Simulation summary

RPBE predicts that a neutral Ga antisite on the S site in trigonal Ga₄SSe₂Te (space group P3m1) (32-atom host supercell, chemical potentials taken from the elemental phases) (remark: doubtful: it includes the strain energy of another functional's geometry) has a defect formation energy of 2.63 eV.
PET-OMat-S (machine-learned potential) predicts that a neutral P vacancy (site 1 of 3) in Ga2PAs (space group C2) (36-atom cell, from the pure elements) has a defect formation energy of 3.12 eV.
SevenNet-l3i5 (machine-learned potential) gives a neutral Cd vacancy defect in rhombohedral CdHgSSe (space group R3m) (28-atom host supercell, chemical potentials taken from the elemental phases) a defect formation energy of 2.53 eV.
DFT (PBE) predicts that a neutral Al antisite on the P site (next to 4 Ga) in orthorhombic AlGa₃P₄ (space group Pmm2) (32-atom host supercell, chemical potentials taken from the elemental phases) (remark: doubtful: it includes the strain energy of another functional's geometry) has a defect formation energy of 3.44 eV.
DFT (PBE) predicts that a neutral Se antisite on the Ge site in rhombohedral germanium selenide (32-atom host supercell, Ge-rich regime) (remark: doubtful: it includes the strain energy of another functional's geometry) has a defect formation energy of 1.96 eV.
SevenNet-0 (machine-learned potential) predicts that a neutral Ge self-interstitial in rhombohedral GeMg₂O₆Ti (space group R3) (40-atom host supercell, chemical potentials taken from the elemental phases) has a defect formation energy of 5.95 eV.
DFT-LDA predicts that a neutral Sb vacancy defect (site 2 of 2) in rhombohedral CdS₆Sb₂Ti (space group R3) (30-atom host supercell, chemical potentials taken from the elemental phases) (remark: doubtful: it includes the strain energy of another functional's geometry) has a defect formation energy of 2.46 eV.
WC gives a neutral Al self-interstitial in triclinic Al₃AsP₂ (space group P1) (24-atom host supercell, chemical potentials taken from the elemental phases) (remark: doubtful: it includes the strain energy of another functional's geometry) a defect formation energy of 3.17 eV.